formula & space group & method & n & linear birefringence & experimental value \\
\hline
RbBaBeF5 & P3m1 & r²SCAN, of the electrons alone, at long wavelengths & 1.461 & 0.016 & - \\
Ti$_{2}$NdNaO$_{6}$ & P$\bar{1}$, No. 2 & r²SCAN, of the electrons alone, at long wavelengths & 2.366 & 0.067 & - \\
HgSb$_{2}$S$_{4}$ & C2/m, No. 12 & r²SCAN, of the electrons alone & 2.896 & 0.642 & - \\
AlKSi$_{2}$O$_{6}$ & P2$_{1}$, No. 4 & r²SCAN, of the electrons alone, at long wavelengths & 1.501 & 0.012 & AlKSi2O6 (leucite, I41/a): refractive index = 1.5085 (at 589 nm); AlKSi2O6 (leucite, tetragonal, I41/a): size of the birefringence = 0.001 (at 589 nm, uniaxial positive) \\
ordered Cs$_{0.2}$Li$_{0.8}$Cl & Amm2, No. 38 & r²SCAN, of the electrons alone, at long wavelengths & 1.576 & 0.004 & - \\
PbBPO5 & P3121 & r²SCAN, of the electrons alone, at long wavelengths & 1.854 & 0.037 & - \\
lithium perrhenate & C2/m, No. 12 & r²SCAN, of the electrons alone, at long wavelengths & 1.680 & 0.016 & - \\
AlBe$_{3}$LiS$_{5}$ & P2$_{1}$, No. 4 & r²SCAN, of the electrons alone & 2.152 & 0.020 & - \\
α-LiGaO2 & R-3m & r²SCAN, of the electrons alone, at long wavelengths & 1.861 & 0.147 & LiGaO2 (Pna21): refractive index = 1.7477 (single crystal, at 500 nm, least principal value) \\
zinc-blende cadmium selenide & F$\bar{4}$3m, No. 216 & r²SCAN, of the electrons alone & 2.562 & 0.000 & CdSe (P63mc): size of the birefringence = 0.019 (single crystal, positive (ne > no)); CdSe (phase not stated): refractive index = 2.45 (wavelength 1-8 um) \\
CsBrF & I4/mmm, No. 139 & r²SCAN, of the electrons alone, at long wavelengths & 1.664 & 0.407 & - \\
W$_{3}$Mg$_{2}$Cs$_{2}$O$_{12}$ & P2$_{1}$3, No. 198 & r²SCAN, of the electrons alone, at long wavelengths & 1.686 & 0.000 & - \\
ZnCaAsH & P3m1, No. 156 & r²SCAN, of the electrons alone, at long wavelengths & 3.041 & 0.271 & - \\
PdP$_{4}$S$_{5}$ & Pbca, No. 61 & r²SCAN, of the electrons alone, at long wavelengths & 2.538 & 0.144 & - \\
Bi$_{2}$Sm$_{2}$Si$_{3}$O$_{12}$ & I2$_{1}$3, No. 199 & r²SCAN, of the electrons alone, at long wavelengths & 1.904 & 0.000 & - \\
CaHfB$_{2}$O$_{6}$ & R$\bar{3}$, No. 148 & r²SCAN, of the electrons alone, at long wavelengths & 1.789 & 0.124 & - \\